Calculated properties

HSEsol gives a freestanding sheet of SnZnTe2 (two layers, parallel, Te over a hollow) a calculated smallest direct gap of 1.113 eV.

rVV10 predicts that a sheet of WSeTe has a calculated smallest direct gap of 1.486 eV.

GGA-PBE predicts that a sheet of Ga2TeSe (two layers, parallel, Te over Se) has a calculated smallest direct gap of 0.886 eV.

MS2 predicts that a freestanding sheet of MoS2 (two layers, turned 180°, S over S) has a calculated smallest direct gap of 1.777 eV.

HSE predicts that a freestanding sheet of BiSbSeTe2 (two layers, parallel, Te over Se) has a calculated smallest direct gap of 0.752 eV.

HSE predicts that a freestanding sheet of InTe (two layers, turned 180°, Te over Te) has a calculated smallest direct gap of 1.887 eV.

LDA (VWN) gives a freestanding sheet of GeC (two layers, turned 180°, C over Ge) a calculated smallest direct gap of 2.003 eV.

r²SCAN+D3(BJ) gives a freestanding sheet of InGaSSe (two layers, turned 180°, Se over In) a calculated smallest direct gap of 1.725 eV.

rVV10 predicts that a freestanding sheet of SnBiSbTe4 (two layers, turned 180°, Te over Bi) has a calculated smallest direct gap of 0.489 eV.

SCAN gives a freestanding sheet of InGaS2 (two layers, parallel, S over Ga) a calculated smallest direct gap of 1.757 eV.

HSEsol gives a freestanding sheet of Zn2AsBr a calculated smallest direct gap of 0.885 eV.

HSE06@PBE predicts that a freestanding sheet of InSbSeTe2 has a calculated smallest direct gap of 1.226 eV.

HSE06@PBE gives a freestanding sheet of ZrAsBr (two layers, turned 180°, As over As) a calculated smallest direct gap of 1.651 eV.

HSE06@PBE predicts that a freestanding sheet of Bi2S3 (two layers, parallel, S over Bi) has a calculated smallest direct gap of 1.364 eV.

DFT-LDA gives a sheet of HfSe2 (two layers, turned 180°, Se over a deeper Se) a calculated smallest direct gap of 1.199 eV.

HSE06@PBE gives a freestanding sheet of Ga2SeS (two layers, parallel, S over Ga) a calculated smallest direct gap of 2.558 eV.

GGA-PBE predicts that a freestanding sheet of PtS2 (two layers, turned 180°, S over S) has a calculated smallest direct gap of 1.487 eV.

DFT-LDA predicts that a sheet of InGaSe2 (two layers, turned 180°, Se over In) has a calculated smallest direct gap of 1.106 eV.

HSEsol gives a freestanding sheet of ZrS2 a calculated smallest direct gap of 2.541 eV.

HSE06@PBE predicts that a freestanding sheet of SnS2 (two layers, turned 180°, S over S) has a calculated smallest direct gap of 2.529 eV.

HSE gives a sheet of WS2 (two layers, turned 180°, S over a hollow) a calculated smallest direct gap of 2.370 eV.

DFT-LDA gives a freestanding sheet of MoSe2 (two layers, parallel, Se over Se) a calculated smallest direct gap of 1.605 eV.

PBE+D3(BJ) predicts that a sheet of LaLuGeI2 (two layers, turned 180°, I over Ge) (remark: doubtful: the gap is so narrow that the bands may be crossed or inverted) has a calculated smallest direct gap of 0.255 eV.

DFT-LDA gives a freestanding sheet of Sb2SeTe2 (two layers, parallel, Te over Sb) a calculated smallest direct gap of 0.439 eV.